First-principles data

Within DD-PBE0 on HSE06 geometries, the Sr_Hf–Ta_Hf center in monoclinic HfO₂ (P2₁/c) (charge -2, spin 1/2, about C1 symmetry, nucleus: O with 3 Hf at 2.06 to 2.33 Å and 1 Ta at 2.29 Å, 2.29 Å from the atom with the most spin) (remark: the sign means little, as η is near 1) is found to have a quadrupole coupling eQVzz/h of ¹⁷O of 1.21 MHz.